Simulation summary

According to r2SCAN+D4, CdC4N2H14Br4 (P2_1/c, monoclinic) has an incompressibility of 20 GPa.

According to r2SCAN meta-GGA, RbBiSiS4 (P21/c) has an incompressibility of 18 GPa.

At the r2SCAN meta-GGA level, beta-NaVO3 (Pnma, orthorhombic) shows an incompressibility of 36 GPa.

According to r2SCAN meta-GGA, La3Ni3Sn (P6_3/m, hexagonal) has an incompressibility of 47 GPa.

According to r2SCAN meta-GGA, Hf7N8 (P-1, triclinic) has an incompressibility of 250 GPa.

At the r2SCAN meta-GGA level, Sr2AlO3F (P4/nmm) shows an incompressibility of 118 GPa.

At the r2SCAN meta-GGA level, NdCo4Ga (P6/mmm, hexagonal) shows an incompressibility of 126 GPa.

According to r2SCAN+rVV10, Ba19Ga9N9 (C2/m, monoclinic) has an incompressibility of 30 GPa.

According to r2SCAN meta-GGA, MnPt6Sb (P4/mmm, tetragonal) has an incompressibility of 218 GPa.

According to r2SCAN meta-GGA, PtAg24Sn7 (Imm2, orthorhombic) has an incompressibility of 93 GPa.

According to r2SCAN meta-GGA, HfRuBi (F-43m, cubic) has an incompressibility of 139 GPa.

At the r2SCAN+rVV10 level, Ti2Ni3Ir3 (Pmmm) shows an incompressibility of 265 GPa.

At the DFT (PBEsol) level, Mn11Pd21 (P4/mmm) shows an incompressibility of 173 GPa.

According to r2SCAN+rVV10, C2SO4F4 (P21/c) has an incompressibility of 11 GPa.

According to r2SCAN meta-GGA, Ba24CrSi7O40 (I-4m2, tetragonal) has an incompressibility of 83 GPa.

At the r2SCAN meta-GGA level, Hf3Zn3O (Fd-3m, cubic) shows an incompressibility of 143 GPa.